HSE gives a Br-on-Te substitution (site 1 of 2) in Pb5SSe2Te2 (No. 42) (substituted fraction x = 1/6) (remark: doubtful) a ΔE_sub of -0.11 eV.

SevenNet-l3i5 (machine-learned potential) gives a Mn-on-Ti substitution in Ti2Pd5 (No. 2) (substituted fraction x = 1/8) a ΔE_sub of 1.08 eV.

GGA-PBEsol predicts that Ga substituting for Au in TiAu4 (C2/m) (1 in 24) has a ΔE_sub of 0.59 eV.

SG4 predicts that a Pt-on-S substitution (site 1 of 3) in titanium trisulfide (TiS3) (No. 11) (substituted fraction x = 1/24) (remark: doubtful: it includes the strain energy of another functional's geometry) has a ΔE_sub of 1.06 eV.

r²SCAN gives a Ni-on-Si substitution in CoAl6Si2 (No. 157) (substituted fraction x = 1/12) (remark: doubtful) a ΔE_sub of -1.32 eV.

r²SCAN+SOC predicts that a Na-on-Ca substitution in Ba2CaBiO6 (No. 148) (substituted fraction x = 1/4) has a ΔE_sub of 5.41 eV.

HSE gives a Te-on-Ti substitution in titanium disulfide (TiS2) (No. 141) (substituted fraction x = 1/8) (remark: doubtful: it includes the strain energy of another functional's geometry) a ΔE_sub of 4.70 eV.

PET-OMat-S (machine-learned potential) gives a Si-on-Ge substitution in SrMg6Ge2 (No. 123) (substituted fraction x = 1/8) a ΔE_sub of 0.34 eV.